At the HSE06+D3(BJ)//r2SCAN+rVV10 level, 2-atom W cluster on H-covered Si(100)-(2×1), each dimer atom bearing one H (energetically lowest form found, including reactive binding to the surface) (remark: the same calculation in r2SCAN+rVV10 missed its lab check; an atom lies within the surface; includes the cost of raising sunken adatoms to the surface; it reacts with the surface, and a lower structure may well be missing) shows a cluster binding energy per atom vs. separated adatoms on the surface (positive = bound) of 0.25 eV.
According to DFT-PBEsol, SiO$_{2}$(101)-supported Ag_3 (α-cristobalite phase, 2.4 –OSiMe3 and 2.4 –OH per nm² of surface) (most stable cluster geometry obtained, surface reaction not included) (remark: the same calculation in r2SCAN+rVV10 missed its lab check; an atom lies within the surface; may include a change of the surface itself) has a cluster binding energy per atom vs. separated adatoms on the surface (positive = bound) of 1.07 eV and an E_(N−1) + E$_{1}$ − E$_{N}$ (adsorbed clusters and isolated adatom) of 1.07 eV.